adsorbed CH3O on Ir(211) (cyclopentadienyl precoverage 1.6 nm⁻²), supercell area of 1.82 nm²
functional: rev-vdW-DF2
remark: this method missed its lab check on clean surfaces
formation energy (against CH4(g), H2O(g) and H2(g)): 0.39 eV